| Crystal | Space group | Theory | Remark | Result |
|---|---|---|---|---|
| Rb₂AuInI₆ | P1 | r²SCAN+rVV10 | - | Rb 4p electron count per atom (filled states) 6.0; VBM-referenced center of mass of the occupied Rb 4p partial DOS -10.41 eV; Au 5d electron count per atom (filled states) 9.7; VBM-referenced center of mass of the occupied Au 5d partial DOS -2.24 eV; In 5s electron count per atom (filled states) 1.1; VBM-referenced center of mass of the occupied In 5s partial DOS -6.17 eV |
| Ag₃Au₄Ge | I4/mmm | DFT-r2SCAN | - | interband imaginary permittivity ε″ at 3 eV 7.5; interband imaginary permittivity ε″ at 5 eV 4.9 |
| TaWMo₄ | Cmmm | DFT-r2SCAN | - | single-crystal elastic constant C44 106 GPa; single-crystal elastic constant C55 155 GPa; single-crystal elastic constant C66 105 GPa |
| V₄C₂PS | P-6m2 | DFT-r2SCAN | - | interband imaginary permittivity ε″ at 3 eV 9.7; interband imaginary permittivity ε″ at 5 eV 13 |
| MgIrGa₄ | Pmma | DFT-r2SCAN | - | single-crystal elastic constant C11 177 GPa; single-crystal elastic constant C12 60.1 GPa; single-crystal elastic constant C13 67.5 GPa; single-crystal elastic constant C22 129 GPa; single-crystal elastic constant C23 83.7 GPa; single-crystal elastic constant C33 152 GPa |
| MoFe2Ni | I-4m2 | r²SCAN + SOC | - | magnetocrystalline anisotropy coefficient -0.35 MJ/m³; magnetocrystalline anisotropy energy -0.054 meV per magnetic atom; spin magnetization 0.88 T |
| Fe₄Co₃Rh | P4/mmm | DFT-r2SCAN | metallic, and in good metals electrons carry most of the heat | K/G 1.92; longitudinal sound velocity v_L 6.23 km/s; shear wave velocity 3.46 km/s; average sound speed v_avg 3.85 km/s; Debye temperature T_D 501 K; glass limit of κ_lat 1.4 W m⁻¹ K⁻¹ |
| AgCu₂PdCl₈ | P2/m | r²SCAN+U+rVV10 | - | Cl 3p electron count per atom (filled states) 5.4; VBM-referenced center of mass of the occupied Cl 3p partial DOS -3.04 eV |